Computed values

According to RPBE ΔSCF on r2SCAN+rVV10 geometries, a C atom (bonded to H, O and 2 C; C-O 1.43 Å, C-C 1.51 to 1.52 Å; one of 3 alike) of intact adsorbed Hf(OiPr)4 on adsorbate-free Ru (0001) facet (coverage 0.63 × 10¹⁴ cm⁻²) (remark: its lab check passed, but had no case like this) has a core-level C 1s binding energy (from the Fermi level, calibrated to one measured line) of 286.22 eV.
According to GGA-PBEsol, the Σ3 (111)[1-10] symmetric tilt grain boundary in fluorite NiSi2 (loaded normal to the GB at 0 K, lateral dimensions fixed, 30-site bicrystal, minimum width 3.8 Å, GB spacing 16 Å, 450 eV cutoff, strain relative to the clean bicrystal length, tension positive) has a normal stress (at 0% strain) of 0.3 GPa, a normal stress (at 3% strain) of 6.9 GPa, a normal stress (at 6% strain) of 11.8 GPa and a normal stress (at 9% strain) of 13.9 GPa.
According to HSE06 ΔSCF on r2SCAN+rVV10 geometries, a surface Hf atom (bonded to 6 O; 0.8 Å below the adsorbate-free surface's top heavy atom) beside intact adsorbed SiMe2(NMe2)2 on clean monoclinic HfO<sub>2</sub>(001) surface (coverage 0.95 × 10¹⁴ cm⁻²) (remark: its lab check passed, but had no case like this; the surface is metastable, as it has a lower form; its calibration, in a metal, may not carry over; a bond of the surface opens; less sure for a transition metal in a compound) has a core-level Hf 4f7/2 binding energy (from the vacuum level of the adsorbate-free surface, calibrated to one measured line) of 21.85 eV.
At the optB88-vdW on rev-vdW-DF2 geometries level, an ordered monolayer of the carboxylic acid C7HF5O2 (R-COOH → RCOO* + ½ H2, R = pentafluorophenyl) on pristine RuAl(110) (Γ = 3.99 molecules nm⁻², 2/cell) (remark: this kind of calculation missed its lab check; r2SCAN+rVV10's magnetism here may be an artefact; such changes were mostly too negative; noisy by about 0.05 eV) shows a change in work function on coating of 0.22 eV.
At the HSE06 on r2SCAN+rVV10 geometries level, a coherent rutile TiO<sub>2</sub>/SiO<sub>2</sub> multilayer with periodic (101) stacking (P21/c symmetry, alternating blocks of 3 and 1 cation planes, mechanically free) (remark: not checked against measurements) shows a computed band gap of 3.48 eV.
At the r2SCAN with a full core hole level, an O atom (neighbours Ga at 1.91 Å (which has 4 O), Ga at 1.98 Å (4 O), Zn at 2.03 Å (4 O), In at 2.29 Å (5 O); 3.05 Å from the defect) at an O vacancy (charge +2; the missing O was bonded to 2 In and 2 Zn; nearest metals Zn at 2.2 Å, Zn at 2.2 Å, Ga at 2.7 Å, In at 2.8 Å and In at 2.9 Å) in amorphous In-Ga-Zn oxide (In:Ga:Zn = 1:1:4) (1 eV broadening, energy scale calibrated to ZnO's measured peak) (remark: such values missed their lab check; a learned potential made the glass) shows an onset of the O K-edge absorption (where the cross-section reaches 0.25 Mb) of 532.49 eV, a centroid of the O K-edge absorption (over 528 to 548 eV) of 538.62 eV, a peak energy of the O K-edge absorption (1st of 3 peaks) of 534.8 eV, a peak energy of the O K-edge absorption (2nd of 3 peaks) of 539.2 eV and a peak energy of the O K-edge absorption (3rd of 3 peaks) of 540.8 eV.
According to DD-r2SCAN + one-dimensional multiphonon theory with HSE06 coupling, Cl on the O site (Cl<sub>O</sub>) in cuprite dicopper oxide (total magnetic moment 0 μB for q = +1 and 1 μB for q = 0) (remark: it has rearranged away from the named sites; one charge is never the lowest (negative U); one vibration describes it poorly; from an extrapolated curve; other routes probably dominate; such values missed their lab check badly, and real capture can be far faster) has a direct multiphonon capture cross-section at 300 K (electron capture at charge +1) of 2.9e-16 cm².
At the RPBE//rev-vdW-DF2 level, ScCp2Cl adsorbed on Al/Sc-terminated Al3Sc(111) precovered with 6.9 CH3 per nm² (slab area 2.03 × 10⁻¹⁴ cm² per cell) (remark: the same calculation in rev-vdW-DF2 missed its lab check on clean surfaces; it binds differently on the clean surface) shows a change in adsorption energy from the clean surface (positive if weaker) of 0.69 eV.